First-principles data

formula & space group & case & functional & result \\
\hline
Ga4GeSb2Te & Fmm2 & Fmm2 order & SevenNet-0+D3(BJ) (machine-learned potential) & shear modulus (Hill average) 13.44 GPa; Young's modulus (Hill average) 36.37 GPa; highest zone-centre vibration of the computed cell 230.3 cm⁻¹; energy relative to the I-42m order 4.631 meV/atom; Poisson's ratio (Hill average) 0.353; longitudinal speed of sound in a polycrystal 3.313 km/s \\
monoclinic C$_{31}$H$_{19}$N$_3$ & Cc, No. 9 & ε$_{biax}$ = -0.5% in the (001) plane & CAM-B3LYP & theoretical smallest direct gap 5.983 eV \\